Computed values

1. orthorhombic La$_{2}$RhPtIn$_{4}$ (Amm2): DFT-r2SCAN density of states at the Fermi level with spin-orbit coupling 0.55 per eV per atom
2. monoclinic Ag$_{2}$BiZnF$_{8}$ (P2/m): DFT-r2SCAN elastic stiffness C46 2.6 GPa